r²SCAN+D3(BJ) run on NbSeS (C2/m) finished: mean distance from Nb to its 6 nearest neighbours = 2.536 Å